First-principles data

Compound	Space group	System	Theory	Formation energy [eV/atom]	measured
CaBi(PO4)Cl2	C2	-	r2SCAN+rVV10	-2.34	-
Y2Rh3AuCd2	P-4m2	-	r2SCAN+rVV10	-0.60	-
bismuth tin telluride BiSnTe	P-3m1	-	r2SCAN+rVV10	-0.15	-
PtSb2S4	P21/c	-	r2SCAN+rVV10	-0.18	-
Mn4NiSiB2	I4/mcm	-	r²SCAN	-0.35	-
scandium rhodium boride ScRhB	Pmma	-	r²SCAN	-0.83	-
iron titanium tin oxide FeTiSnO6	P2/m	-	r2SCAN+U+rVV10	-2.17	-
lead zirconium oxide PbZr3O2	Pc	-	r2SCAN+rVV10	-2.03	-
intermetallic Ir2Zn3Sn5	P3	-	r²SCAN	-0.19	-
In10C21	P-3	no spin	r2SCAN+rVV10	0.03	-
KCN	P1	-	r²SCAN	-0.36	KCN (Fm-3m): formation enthalpy = -113 kJ/mol, or -0.3904 eV/atom (298 K)
Tm2S3	Pnma	-	r²SCAN	-2.38	-
molybdenum gold phosphide MoAu5P4	Cmc21	-	r2SCAN+rVV10	-0.10	-
titanium indium boride Ti4In3B2	C2/m	-	r²SCAN	-0.51	-
chromium ruthenium oxide CrRuO5	P4/n	-	HSE06+D3	-1.14	-
zinc manganese tin oxide Zn2MnSnO6	Pc	-	r2SCAN+U+rVV10	-1.81	-